First-principles data

crystal	symmetry	theory	high-frequency dielectric constant ε∞ (r2SCAN)
CaMgS₂	R3̄m	r2SCAN	4.82
Ba₄W₃TeO₁₆	P4̄	r2SCAN	3.26
Zn₃Al₆SiP₄Se₈	P2	r2SCAN	6.44
InAl(BO3)2	C2	r2SCAN	3.28
Ba2SrAs2	P21/c	r2SCAN	6.75
ilmenite-type MgGeO3	R-3	r2SCAN	3.36
ordered Ba₀.₅Ca₀.₅Be₂N₂	P4/nbm	r2SCAN	5.00
Nd₃BeAlSe₃S₄	P6₃mc	r2SCAN	6.56
AgIn₂PN₄	Pmn2₁	r2SCAN	6.04
HgCd3In8Se16	P-4m2	r2SCAN	8.54
CaAl₂SiN₄	P3₁21	r2SCAN	4.50
ZnSeO₃	Pbca	r2SCAN	3.50
Cs₆TlPb₅Br₁₈	P1̄	r2SCAN	4.88
RuTeSe	Pbca	r2SCAN	17.04
ordered CdIn₀.₅Ga₀.₅GeN₃	I4̄2d	r2SCAN	6.55
CsThSnP3	Cmcm	r2SCAN	7.15
B₁₀O₉N₄	P6̄2m	r2SCAN	2.48
LiCaB₉	C2/m	r2SCAN	7.43
SrYGaGeO₆	Pc	r2SCAN	4.15
Hg₂ZnBeS₄	I4̄	r2SCAN	6.79
Y₂O₂Te	P3̄m1	r2SCAN	5.95
KBaZrNbO₆	F4̄3m	r2SCAN	4.84
Al5V5O20·H2O	P1	r2SCAN	2.51
ScSbSe₃	R3m	r2SCAN	12.13
Rb₂Ti₂O₅	C2/m	r2SCAN	3.39
Pb₂CdS₃	Pnma	r2SCAN	8.97
KCuTe	P6₃/mmc	r2SCAN	6.52
Ba₄Sr₅B₆N₁₂	P4̄3m	r2SCAN	4.01
NbO(AsO4)	Pna21	r2SCAN	3.97
Mg₃Se₂S	P3̄m1	r2SCAN	5.47
TiGe₂O₆	C2/c	r2SCAN	3.71
NaAgAl₂(CO₃)₂(OH)₄	C2/m	r2SCAN	2.62